Simulation summary

optB88-vdW run on YAgMgCa in F-43m, under uniaxial strain of +3.6% in the [110] direction finished: density of states within about 0.2 eV of the Fermi energy = 0.739 states/eV per atom, average electron speed at the Fermi level = 3.941 10⁵ m/s, strain energy per atom = 6.573 meV/atom, stress along the uniaxial loading direction (positive for tension) = 2.320 GPa
HSE run on Al3RuTi2 in P3m1 finished: density of states within about 0.2 eV of the Fermi energy = 0.513 states/eV per atom